| formula | space group | system | functional | remark | E_form [eV/atom] |
|---|---|---|---|---|---|
| A-site-ordered perovskite Cu3O12Sn4Sr | - | - | MACE-MPA-0 (machine-learned potential) | - | -1.6 |
| trigonal C4Si2TiW | P3m1, no. 156 | P3m1 order with 10% unlike pairs | MS-B86bl | doubtful: it includes the strain energy of another functional's geometry | 0.1 |